Calculated properties

Crystal, Space group, Case, Functional, Remark, Result
Hg3GeO4, No. 1, -0.75% isotropic strain within the (100) plane, r2SCAN+D3(BJ), doubtful, harmonic mean of the directional hole effective masses 1.156 m_e
W2Ir3Ni3, No. 187, -, SevenNet-l3i5 (machine-learned potential), -, VRH shear modulus G 102.4 GPa; aggregate Young's modulus Y (VRH) 276.8 GPa; elastic stiffness constant C11 468.9 GPa; elastic stiffness constant C12 241.3 GPa; elastic stiffness constant C13 219.2 GPa; elastic stiffness constant C33 512.1 GPa
CsCdCoH6, No. 149, -, PBEsol, doubtful, harmonic mean of the directional hole effective masses 8.264 m_e
KLi3Ta4O12, Im-3, -, vdW-DF-cx, doubtful, harmonic mean of the directional hole effective masses 2.241 m_e
Mg2WMo, No. 99, -, BEEF-vdW, -, E_f 0.3 eV atom⁻¹
SrVO2H, P4/mmm, -, GAM, -, net magnetization 0.0 μB per atom
Sn4C2TeSe, No. 187, -, r2SCAN, -, "crystal density 7.217 g/cm3; nearest-neighbor distance averaged over all atoms 2.627 angstrom; cell parameter a 3.731 angstrom; cell parameter along the c axis 13.47 angstrom; ⟨dNN⟩ (Sn site, 3-fold coordination) 2.504 angstrom"
Nb3ZrSi2Sn2, No. 187, -, HSE06, doubtful, N(E) within ~0.4 eV of EF 0.399 states/eV per atom